[r2SCAN] Ti2TaVN2 (P4mm) (remark: doubtful: the cell and its end members may not have kept one structure): mixing energy relative to TiVN and TiTaN in the P4/nmm structure = 34.31 meV per atom